Computed values

Formula & Space group & Method & Result \\
\hline
OsIr3Al4 & Im-3m & DFT (r2SCAN) & total magnetic moment per atom 0.0 μ_B/atom \\
As8 Ba3 Ca1 Ce3 Th1 & R-3m & r²SCAN+rVV10 & mass density 5.92 g/cc; formation energy with respect to competing phases 42 meV atom⁻¹; cohesive energy 4.79 eV/atom \\
Ga2 Y1 & P6/mmm & G₀W₀@r²SCAN & τ$_{e}$ at 2 eV (G₀W₀) 8.9 fs; inelastic mean free path (IMFP) of 2 eV electrons from G₀W₀ 5.5 nm; inelastic mean free path (IMFP) of 5 eV electrons from G₀W₀ 1.3 nm; G0W0 hole lifetime at 2 eV 5.0 fs; inelastic mean free path (IMFP) of 2 eV holes from G₀W₀ 3.6 nm \\
γ-MoC & P-6m2 & r²SCAN, harmonic & min. optical phonon freq. at Γ (DFT-r2SCAN, neg. if imag.) 514 cm-1; highest Γ-point phonon frequency without LO-TO splitting (r2SCAN) 605 cm-1; softest cell-doubling zone-boundary phonon in r2SCAN (imaginary frequencies given as negative) 218 cm-1; r²SCAN minimum phonon frequency (negative if imaginary, otherwise set to 0) 0 cm-1; highest r2SCAN phonon frequency 721 cm-1; mean phonon wavenumber at the r²SCAN level 436 cm-1 \\